Calculated properties

Ga2SeS (space group P3m1), sheet, 3 layers by r²SCAN+D3(BJ) (remark: doubtful) -> ionization potential 5.46 eV
WMoS4 (space group No. 187), Va_W (q = 0), 24-atom cell by GFN1-xTB (tight binding) (remark: doubtful: it relaxed to a cell whose proportions differ from the given one's by over 8%) -> calculated electronic gap between occupied and empty levels 0.146 eV
Al5GaP6 (space group No. 21), Si_Al (site 3 of 3), 10% Si by DFT (PBE) -> unit cell dimension a 5.512 Å, b 16.27 Å, length of lattice vector c 5.512 Å, ⟨d_NN⟩ (dopant site, 4-fold coordination) 2.309 Å, change in average atomic volume -1.236 %
fluorite-type LuH2 (space group Fm-3m), neutral H vacancy, 24-atom cell, Lu-rich by r2SCAN meta-GGA -> formation energy 0.28 eV
magnesium iodide, Mg_I (q = 0) in a sheet, 36-atom cell by DFT (PBEsol) -> total spin moment per cell 1 Bohr magnetons, largest on-site spin moment 0.084 Bohr magnetons
Zn2Mg2CdO5 (space group No. 8) by DFT (PBE) -> alloy formation enthalpy from the Cm parent compounds CdZn4O5 and CdMg4O5 -6.430 meV/atom
Sn3PtSe8 (space group P2/m), Ga substituting for Sn (site 3 of 3), 1 in 6 by r²SCAN+rVV10 -> calculated electronic gap between occupied and empty levels 0.000 eV
Ga3AlSb4 (space group No. 215), Ge_Ga, 1 in 12 by r2SCAN meta-GGA (remark: doubtful) -> substitutional energy 1.32 eV
In2TeSe, nanosheet by DFT (PBEsol) -> unit cell dimension a 4.147 Å, thickness between the outermost atoms 5.431 Å
4H-silicon carbide by PET-OMAD-S+D3(BJ) (machine-learned potential) -> formation energy -0.31 eV per atom; vs experiment: formation enthalpy = -66.6 kJ/mol (4H)
stishovite (silica), (100) face, 6.3 Å film by DFT-LDA -> ionization potential 8.87 eV; vs experiment: SiO2 (amorphous): ionisation energy = 9.4 eV
Hf2S2SeTe (space group No. 156), Zr_Hf (6-fold site), 1 in 8 by r²SCAN+D3(BJ) -> unit cell dimension a 3.741 Å, length of lattice vector c 12.43 Å, ⟨d_NN⟩ (dopant site, 6-fold coordination) 2.637 Å, change in average atomic volume 0.085 %
Sb2As2Se3Te3 (space group No. 8), I_Se (site 1 of 3), 1 in 9 by PBE+D3(BJ) -> unit cell dimension a 7.056 Å, b 4.098 Å, length of lattice vector c 18.88 Å, ⟨d_NN⟩ (dopant site, 6-fold coordination) 3.116 Å, change in average atomic volume 1.572 %
MnBi (space group P63/mmc), (11-20) surface, 6.5 Å film by MACE-MPA-0 (machine-learned potential) -> surface energy 0.83 J m-2
ZnCdS2 (space group No. 115), In_Cd, 12.5% In by r2SCAN meta-GGA -> unit cell dimension a 3.974 Å, length of lattice vector c 5.730 Å, ⟨d_NN⟩ (dopant site, 4-fold coordination) 2.553 Å, change in average atomic volume 1.248 %
SrH4O3 (space group No. 26), Y_Sr, 1 in 4 by MACE-MPA-0+D3(BJ) (machine-learned potential) -> substitutional energy -0.89 eV
SnVS3Se (space group No. 11), nanosheet, 2 layers by DFT-LDA -> calculated VBM–CBM gap 0.00 eV
NiAs-type scandium monotelluride, Y_Sc, under +1% of biaxial strain in the (0001) plane, 1 in 18 by DFT (PBEsol) -> substitutional energy -0.22 eV
cuprite (cuprous oxide), (111) face, 7.3 Å film by r2SCAN meta-GGA -> electron affinity χ 4.12 eV; vs experiment: Cu2O (cuprite, Pn-3m): electron affinity = 3.1 eV (300 K, approximate value)
SnGe3S2Se2 (space group No. 6) by optB88-vdW (remark: doubtful: it includes the strain energy of another functional's geometry) -> formation energy -0.41 eV per atom
AlCoPt (100) (space group No. 107), 6.9 Å film by DFT (PBEsol) -> density of states within about 0.2 eV of the Fermi energy 0.834 states/eV per atom, spin polarization ratio near the Fermi energy -44.26 %, largest on-site spin moment 1.899 Bohr magnetons
ZrCo2Si2 (space group No. 139) by SevenNet-l3i5 (machine-learned potential) -> average volume per atom 13.6 A^3/atom
nickel selenide (space group No. 129), nanosheet, 1 layer by PBE+D3(BJ) (remark: doubtful) -> cleavage energy 0.78 J m-2
W3Ge2Si4 (space group Fmm2), (010) surface, 13.8 Å film by DFT-LDA -> density of states within about 0.2 eV of the Fermi energy 0.532 states/eV per atom
B20 BeAu (001), 9.3 Å film by r2SCAN meta-GGA -> ⟨d_NN⟩ 2.382 Å, distance between the top and bottom atomic planes of the slab 7.683 Å, smallest interatomic separation 2.315 Å
SnGe5N8 (space group No. 6), Sn_i (q = 0), 28-atom cell, from the pure elements by DFT (PBEsol) -> formation energy 2.68 eV
GeSi3 (space group No. 42) by DFT (PBEsol) -> formation energy 0.12 eV per atom
Ta (space group Im-3m), (111) surface, 22.0 Å film by DFT-LDA (remark: doubtful: it includes the strain energy of another functional's geometry) -> surface energy 2.99 J m-2; vs experiment: Ta (Im-3m): mean surface energy = 2.5 J/m² (solid at melting point)
V2NbTaO10 (space group No. 6) by LAK (remark: doubtful) -> electron band mass 1.57 m_e
AlGaPSb (11-20) (space group No. 160), 4.1 Å film by DFT (PBE) -> surface energy 0.38 J m-2
Ga5InAs3Sb3 (space group No. 8) by DFT (PBE) -> mean bond length at the As site for 4-fold coordination 2.577 Å
In6SbAs2P3 (10-10) (space group No. 157), 6.5 Å film by revPBE+D3(BJ) -> ionization potential 5.00 eV